DFT results

We ran DFT (r2SCAN) on a statistically disordered mixed crystal of Cd0.9Mg0.1CN2 [R-3m] and found that its alloy mixing energy E_mix is 2.4 meV/atom, its ΔH_mix/[x(1 − x)] is 0.108 eV per shared site, its calculated density is 4.60 g/cm³ and its relative volume of mixing ΔV_mix/V_Vegard is 0.0 %.
When the (110) facet of Cr5Ge3 [I4/mcm] (terminated by 2 Ge over Cr2Ge) is calculated with DFT (r2SCAN), the WF is 4.8 eV.
When the (100) surface of MgSc2O4 [Fd-3m] (ending in half a plane of Mg over Sc2O4) is calculated with DFT (r2SCAN), the surface relaxation Δz of the outer Mg atoms (relative to the slab center, outward positive) is -1.02 Å.
When the (010) surface of IOF3 [P212121] (ending in F over F, I and O) is calculated with r²SCAN+rVV10, the mean of the two principal surface stresses (tension positive) is 0.1 N/m.
We ran r²SCAN with HSE06 band edges on antisite Cu on the Sr sublattice in SrCuAs [P63/mmc] (in the growth limit that most favours this defect) and found that its formation energy E_f of the defect with charge 0 for a Fermi level at the top of the valence band is 1.11 eV and its formation energy E_f of the defect with charge -1 for a Fermi level at the top of the valence band is 1.12 eV.
We ran r²SCAN+rVV10 with HSE06 band edges on Pb on Bi's site in Ba2BiInS5 [Cmc21] and found that its (0/-) CTL above the VBM is 0.68 eV and its (0/-) CTL below the CBM is 1.59 eV.
We ran r²SCAN with HSE06 band edges on antisite P on the As sublattice in MgSiAsP [I212121] (in the growth limit that most favours this defect) and found that its formation energy E_f of the defect with charge +2 for a Fermi level at the top of the valence band is 0.68 eV and its formation energy E_f of the defect with charge 0 for a Fermi level at the top of the valence band is -0.01 eV.
We ran r²SCAN with HSE06 band edges on Zn vacancy in ZnInGaO4 [R3m] (remark: further charges may be stable) and found that its no. of unpaired e⁻ (charge +3) is 1, its no. of unpaired e⁻ (charge +2) is 0.00, its no. of unpaired e⁻ (charge 0) is 2, its no. of unpaired e⁻ (charge -1) is 1 and its no. of unpaired e⁻ (charge -2) is 0.00.